Simulation summary

At the HSE level, gold at the indium position in InP shows a d_min(Au–P), q = 0 of 2.42 Å, an Au off-site displacement, q = 0 of 0.11 Å, a d_min(Au–P), q = -1 of 2.44 Å, an Au off-site displacement, q = -1 of 0.04 Å, a d_min(Au–P), q = -2 of 2.43 Å and an Au off-site displacement, q = -2 of 0.01 Å.